Within DFT-r2SCAN, Ga$_2$Pd$_8$Si in C2/m is found to have an electron occupation of the 4d subshell per palladium atom of 9.3, a centroid of the occupied Pd 4d PDOS (E$_F$ = 0) of -2.91 eV, an electron occupation of the 4s subshell per gallium atom of 1.2, a centroid of the occupied Ga 4s PDOS (E$_F$ = 0) of -7.03 eV, an electron occupation of the 4p subshell per gallium atom of 2.0 and a centroid of the occupied Ga 4p PDOS (E$_F$ = 0) of -3.77 eV. Within r2SCAN+rVV10, B$_4$H$_{16}$U in Cmcm is found to have an intralayer electron effective mass of 4.0 m_e, a m$_e$* (DOS) of 3.8 m_e, an effective density of states for electrons at T = 300 K of 1.8e+20 per cm³, a ΔE to next CB (same spin) of 0.00 eV, an energy separation to the opposite-spin conduction band minimum of 0.99 eV and a m$_h$ of 29 m_e.